{"compound": "(Ca, Hf) co-substituted perovskite SrTiO₃ (6 Ca on Sr sites and 6 Hf on Ti sites per 8 formula units)", "system": "one quasi-random cell, stress-free, space group P1, pseudocubic axes a ≤ b ≤ c, single domain at 0 K and fixed strain", "method": "r2SCAN+rVV10 with PBEsol's Born charges and ε∞", "remark": "this method missed its lab check; the perovskite cell's tilts and polarity may come from its cation order; the cell is polar, so this may be a frozen ferroelectric's response; omits the quantum motion that keeps real SrTiO3 non-polar", "average static permittivity ⟨εs⟩": 36.0, "static relative permittivity along the a axis": 45.6, "static permittivity εb": 36.1, "c-axis static dielectric constant": 26.5}
{"compound": "a single Zn adatom at a close-packed step of Ir(100)", "method": "transition-state theory on PBEsol with r2SCAN+rVV10's prefactor", "remark": "the same calculation in r2SCAN+rVV10 missed its lab check on barriers", "hop frequency per pathway on the terrace at 25 °C [s⁻¹]": 1.5, "hop frequency per pathway on the terrace at 100 °C [s⁻¹]": 480, "hop frequency per pathway on the terrace at 250 °C [s⁻¹]": 340000, "hop frequency per pathway on the terrace at 400 °C [s⁻¹]": 1.3e+07}
{"compound": "amorphous In-Ga-Zn-O (In:Ga:Zn = 2:1:3)", "system": "O atom (bonded to 2 In and 1 Zn; 1.62 Å from the defect) at interstitial H (charge -1; as a hydroxyl; nearest metals Zn at 2.2 Å, In at 2.4 Å, In at 2.6 Å, Zn at 2.7 Å and Zn at 2.8 Å)", "method": "r²SCAN", "remark": "such values missed their lab check; a learned potential made the glass; it may ionize in a larger cell; metals trap two of the electrons, and in HSE06 such forms are almost never as stable as charge +1", "¹⁷O NMR quadrupolar coupling parameter C_Q [MHz]": 3.76, "asymmetry parameter of the nuclear quadrupole interaction": 0.78}
{"compound": "Cu diffusion along the Σ7 (21-30)[0001] symmetric tilt grain boundary in hcp Ru", "method": "RPBE", "remark": "the same calculation in r2SCAN missed its lab check; may depend on the cell's width", "activation energy in the easiest direction minus the bulk value [eV]": -2.35, "minimum Qgb plus segregation energy, relative to lattice diffusion [eV]": -2.96}
{"compound": "amorphous Ga-Zn oxide (Ga:Zn = 1:5)", "system": "Ga atom (bonded to 4 O; 2.64 Å from the defect) at interstitial H (charge +1; as a hydroxyl; nearest metals Zn at 2.4 Å, Ga at 2.5 Å, Zn at 2.6 Å, Ga at 2.6 Å and Zn at 2.8 Å)", "method": "LAK on r2SCAN geometries", "remark": "such values missed their lab check; a learned potential made the glass; the sign means little, as η is near 1", "⁷¹Ga QCC (C_Q) [MHz]": -4.5}
{"compound": "WC", "space_group": "P-6m2", "system": "free-standing 1.28 nm thick (0001) film, 9 atomic layers, both faces W-terminated, with 6.8 O atoms/nm² adsorbed in an ordered layer on the top face, 300 K, current along [11-20]", "method": "PBEsol + non-self-consistent spin-orbit coupling on rescaled r2SCAN geometries", "remark": "not checked against measurements", "ballistic conductance per width G/W at -0.2 eV relative to the Fermi level [G₀/nm]": 6.16, "ballistic conductance per width G/W at -0.1 eV relative to the Fermi level [G₀/nm]": 6.20, "ballistic conductance per width G/W at +0.1 eV relative to the Fermi level [G₀/nm]": 5.68, "ballistic conductance per width G/W at +0.2 eV relative to the Fermi level [G₀/nm]": 5.92}
{"compound": "loss of one Cl atom from adsorbed Al(CH₃)₃Cl to the W(110) surface, leaving Al(CH₃)₃* and Cl*", "method": "harmonic transition-state theory on optB88-vdW//rev-vdW-DF2", "remark": "the same calculation in rev-vdW-DF2 missed its lab check on barriers; a bond is so stretched that an adsorbate may be little more than its pieces; only an estimate, as no saddle converged; further bonds break past the saddle", "decadic logarithm of the forward rate coefficient in s⁻¹ at 200 °C": 10.0, "decadic logarithm of the forward rate coefficient in s⁻¹ at 300 °C": 10.4, "decadic logarithm of the forward rate coefficient in s⁻¹ at 400 °C": 10.7}
{"compound": "β-Si₃N₄(0001) covered with NH₂ (6.0 nm⁻²) and NH (6.0 nm⁻²)", "system": "band of the antisymmetric C-H stretch of CH3 bonded to N (one mode per cell) at the reacting site after the step N-Hf(NH2)(NEtMe)2* + NH3 → N-Hf(NH2)2(NEtMe)* + HNEtMe (earlier: Hf(NEtMe)4 binds at N-H and loses NEtMe as HNEtMe, then NH3 replaces the grafted group's NEtMe with NH2, releasing HNEtMe), 1.5 nm² cell", "method": "rev-vdW-DF2", "remark": "not checked against measurements; the product may have lower forms", "IR intensity per cell with the field normal to the surface [km/mol]": 1.7}
{"compound": "InGaZnO₄", "space_group": "P2/m", "system": "W–Zn defect pair (W_{In}–Zn_{Ga}), Ga and Zn ordered in rows, charge 0, spin 1, on the In site with 6 O at a mean 2.19 Å, about Cs symmetry, nucleus: Ga with 5 O at 1.86 to 2.16 Å, 3.6 Å from the atom with the most spin", "method": "r2SCAN on HSE06 geometries", "remark": "sensitive to the k-mesh", "e²qQ/h for ⁶⁹Ga [MHz]": 14.3, "net unpaired spin inside the atomic Voronoi polyhedron [electrons]": 0.001}
{"compound": "BN in the cubic F-43m structure with 3.12% of the B atoms replaced by Cd (2.7×10²¹ cm⁻³)", "system": "periodic array of neutral dopants, at the undoped r2SCAN lattice, no spin-orbit coupling", "method": "LAK on r2SCAN geometries", "remark": "not checked against measurements", "dopant-induced CB edge shift (host-core reference) [eV]": 0.128, "Bloch character retained by the conduction band edge [%]": 92, "fraction of the conduction band edge state on cadmium [%]": 6.0, "spin splitting at the bottom of the conduction band (E_minority − E_majority) [eV]": 0.006}
{"compound": "clean GaN(0001) with N adatoms, strained by −1.5% in its plane", "system": "reaction 2 N (adatoms) → N2(g) (desorption of a group V dimer) at two adatoms in neighbouring hollows (bare N and bare N), not counting the cost of moving one adatom there from the 2×2 pattern, 1.02 nm² cell", "method": "rev-vdW-DF2//r2SCAN+rVV10", "remark": "not checked against measurements", "reaction energy with products at infinite separation [eV]": -0.03}
{"compound": "amorphous Si₄₀O₄₀N₁₈C₁₀H₁₄ cell representing SiOCN with 11 at.% H", "system": "reaction Si-O + H2S → Si-SH + H-O of one molecule with one Si-O bond, lowest found in a search over such bonds", "method": "PBE0-D3(BJ) on r2SCAN+rVV10 geometries", "remark": "the same calculation in r2SCAN+rVV10 missed its lab check on reaction energies; the glass is a bond-switching model", "ΔEr with respect to the isolated gas molecule and the empty glass host (exothermic if < 0) [eV]": -0.45}
{"compound": "bare In0.5Ga0.5As(110)", "system": "S atom (bonded to 2 H, and to Ga of the surface) of intact adsorbed H2S, coverage 0.69 per nm²", "method": "PBEsol ΔSCF on r2SCAN+rVV10 geometries", "remark": "its lab check passed, but had no case like this; the alloy is an ordered stand-in", "S 2p3/2 binding energy (referenced to the vacuum level of the adsorbate-free surface, calibrated to one measured line) [eV]": 168.28}
{"compound": "polar orthorhombic (Pca21) Hf0.5Zr0.5O2 with Al on 6.25% of the cation sites and compensating vacancies on 1.56% of the O sites", "system": "(001) film at +1% biaxial strain, one quasi-random Hf15Zr15Al2O63 cell, uniform polarization reversal with the polar and spacer layers swapping roles", "method": "r2SCAN+rVV10", "remark": "this method missed its lab check; real films switch at far lower fields", "intrinsic Ec from the steepest slope of the path (forward) [MV/cm]": 18.9, "homogeneous-switching coercive field from the path's steepest slope, backward [MV/cm]": 14.7}
{"compound": "oxygen-vacancy–nitrogen complex near the interface of an amorphous SiO₂ film on amorphous InGaZnO₄", "system": "3.1 Å into the amorphous InGaZnO4 from interface 2", "method": "r²SCAN", "remark": "one site in one model; the glass itself may hold the carrier; the passivant doesn't stay bonded at the defect; includes a wider rearrangement of the stack; an unsure charge correction; its depth differs with its charge; the same calculation in HSE06 missed its lab check", "(+5/0) charge transition level above the VBM of amorphous InGaZnO₄ [eV]": 0.94, "(+5/-1) charge transition level above the VBM of amorphous InGaZnO₄ [eV]": 0.96}
{"compound": "monoclinic HfO₂", "system": "C–W defect pair (C_{O}–W_{Hf}), charge -1, spin 1/2, on the O site with 4 Hf at a mean 2.20 Å, about C1 symmetry, nucleus: C with 1 W at 1.85 Å and 3 Hf at 2.26 to 2.32 Å, part of the defect, 1.85 Å from the atom with the most spin", "method": "DD-PBE0 on HSE06 geometries", "isotropic HFCC for ¹³C [MHz]": -11.8, "dipolar part of the ¹³C hyperfine interaction, (A∥ − A_iso)/2 [MHz]": 3.95, "net unpaired spin inside the atomic Voronoi polyhedron [electrons]": -0.051}
{"compound": "In+La co-substituted AlN in the zinc blende structure (cation site fractions: In 12.5%, La 12.5%)", "system": "stress-free, one quasi-random Al36In6La6N48 cell", "method": "LDA", "remark": "not checked against measurements", "a-axis length [angstrom]": 4.552}
{"compound": "tetragonal (P42/nmc) ZrO2 with Mg on 3.12% of the cation sites, compensating vacancies on 1.56% of the O sites and uncompensated vacancies on 1.56% of the O sites", "system": "stress-free, one quasi-random Zr31MgO62 cell", "method": "r2SCAN+rVV10", "density ρ [g/cm^3]": 5.974, "effective phonon frequency of the polar modes [1/cm]": 218}
{"compound": "ZnTe", "space_group": "F-43m", "system": "interstitial Ar, with the pure elements as reservoirs", "method": "HSE06", "remark": "a lower state may be missing; not checked against measurements", "formation energy with the Fermi level at midgap [eV]": 3.24, "most stable charge state with the Fermi level at midgap [e]": 0.00, "formation energy (charge 0, Fermi level at VBM) [eV]": 3.24}
{"compound": "wurtzite ZnO with Ca on 8.33% of the cation sites", "system": "(0001) film at +2% biaxial strain, one quasi-random Zn44Ca4O48 cell, uniform polarization reversal through the layered hexagonal structure", "method": "LDA", "remark": "not checked against measurements", "polarisation switching barrier [meV per formula unit]": 142.4, "energy difference between the reversed and initial states at fixed dopant positions [meV per formula unit]": -0.1, "switched charge density along c divided by two (Ps) [μC cm⁻²]": 74.0}
{"compound": "gaseous CH2FO", "system": "name: fluoromethoxy radical", "method": "binary-encounter-Bethe (BEB) theory on G0W0 levels//ωB97X-D3(BJ)", "remark": "not checked against measurements", "electron-impact ionisation rate coefficient for Maxwellian electrons at kT = 2 eV [m³/s]": 2.5e-17, "electron-impact ionisation rate coefficient for Maxwellian electrons at kT = 3 eV [m³/s]": 3.4e-16, "electron-impact ionisation rate coefficient for Maxwellian electrons at kT = 5 eV [m³/s]": 3.3e-15, "electron-impact ionisation rate coefficient for Maxwellian electrons at kT = 10 eV [m³/s]": 2.4e-14}
{"compound": "wurtzite ZnO", "system": "N–Li defect pair (N_{O}–Liᵢ), charge 0, Cs symmetry, local vibrational mode: the 2nd highest of 6", "method": "r²SCAN", "remark": "its lab check passed, but had no case like this", "change in harmonic vibrational frequency on ¹⁵N labelling of the ¹⁴N atom of the defect [1/cm]": -15.4, "harmonic frequency shift on replacing the defect's ⁷Li with ⁶Li [1/cm]": 4.6}
{"compound": "amorphous Ga-Zn oxide (Ga:Zn = 1:2)", "system": "O atom (bonded to 1 Ga and 3 Zn; 3.88 Å from the defect) at interstitial H (charge -1; as H on metal; nearest metals Zn at 1.7 Å, Zn at 1.8 Å, Zn at 1.9 Å, Zn at 2.6 Å and Zn at 3.3 Å)", "method": "HSE06 on r2SCAN geometries", "remark": "such values missed their lab check; a learned potential made the glass; usually not the lowest form at this charge", "¹⁷O NMR quadrupolar coupling parameter C_Q [MHz]": -2.76}
{"compound": "H2O adsorbed on Al-terminated NiAl(100)", "method": "r2SCAN+rVV10//rev-vdW-DF2", "remark": "the same calculation in rev-vdW-DF2 missed its lab check on binding energies", "adsorption free energy in the harmonic approximation at 200 °C and 10 Pa [eV]": 0.09, "adsorption free energy in the harmonic approximation at 300 °C and 10 Pa [eV]": 0.31, "adsorption free energy in the harmonic approximation at 400 °C and 10 Pa [eV]": 0.52}